| Compound | Symmetry | System | expt. | Functional | Remark | Result |
|---|---|---|---|---|---|---|
| CaGaGeH | P3m1 | - | - | r2SCAN | - | lowest zone-center optical phonon frequency (negative if imaginary) 144.2 cm^-1 |
| Ba<sub>2</sub>Ag<sub>2</sub>PBi | P-6m2 | (11-20) biaxial strain, ε<sub>∥</sub> = +1.5%, ε<sub>⊥</sub> = 0 | - | PBEsol | - | avg. NN distance r<sub>NN</sub> 2.970 Å; shortest Ba–neighbor distance in the first coordination shell 3.457 Å; maximum distance from Ba to its first-shell neighbors 3.688 Å |
| CeLaCu<sub>4</sub> | F-43m | - | - | PET-OMat-S (machine-learned potential) | - | K<sub>0</sub> 75 GPa |
| CaBe<sub>2</sub>Ge<sub>2</sub> | P4/nmm | - | - | SCAN | doubtful: it includes the strain energy of another functional's geometry | formation energy per atom -0.3 eV per atom |
| GaBP2 | P-4m2 | - | - | PET-MAD-S 1.6 (machine-learned potential) | - | formation energy per atom -0.3 eV per atom |
| Ta3Nb2C5 | C2/m | +1% uniaxial strain along [010] | - | PET-OMAD-S (machine-learned potential) | - | elastic strain energy 1.007 meV atom⁻¹; σ (uniaxial, tension positive) 3.070 GPa |
| gamma-trigermanium tetranitride | - | - | Ge3N4 (phase not stated): formation enthalpy -65.3 kJ/mol (298 K) | PET-OMAD-S (machine-learned potential) | - | formation energy per atom -0.2 eV per atom |
| Sn<sub>2</sub>SSe | Pmn2<sub>1</sub> | - | - | PET-MAD-S 1.6 (machine-learned potential) | doubtful: it includes the strain energy of another functional's geometry | formation energy per atom -0.5 eV per atom |
| CuSn<sub>4</sub>As<sub>3</sub> | P-6m2 | - | - | PBEsol | - | theoretical density 6.983 g/cm³; avg. NN distance r<sub>NN</sub> 2.696 Å; lattice parameter a 4.961 Å; cell parameter along the c axis 8.514 Å; mean first-shell distance at the Sn site 3.073 Å |
| zirconium(IV) selenide (ZrSe<sub>2</sub>) | P-3m1 | pressure: 3 GPa | - | GFN1-xTB (tight binding) | doubtful: it relaxed to a cell whose proportions differ from the given one's by over 8% | atomic volume 23 A^3/atom |
| Fe<sub>3</sub>PtB<sub>4</sub> | Imm2 | - | - | MACE-MPA-0 (machine-learned potential) | doubtful: it relaxed to a cell whose proportions differ from the given one's by over 8% | formation energy per atom -0.2 eV per atom |
| TaTiS<sub>2</sub>Se<sub>2</sub> | C2/m | biaxially strained by +0.75% in the (100) plane | - | PBE+D3(BJ) | - | density of states N(E) averaged over approximately E<sub>F</sub> ± 0.2 eV 0.425 states/eV per atom; elastic strain energy 1.090 meV atom⁻¹; mean in-plane stress σ<sub>∥</sub> (positive = tensile) 1.294 GPa |
| Be<sub>3</sub>ZnS<sub>2</sub>Te<sub>2</sub> | R3m | - | - | PBE | - | K<sub>0</sub> 65 GPa |
| La<sub>2</sub>ZnVO<sub>6</sub> | P4/mmm | - | - | PET-OMat-S (machine-learned potential) | - | atomic volume 12 A^3/atom |
| GaAl2As3 | P3m1 | -1.2% biaxial strain in the (0001) plane | - | r2SCAN | without LO-TO splitting | top zone-centre optical mode 383 cm^-1 |
| CoIrSi<sub>4</sub> | P4/mmm | - | - | MACE-MPA-0 (machine-learned potential) | - | atomic volume 14 A^3/atom |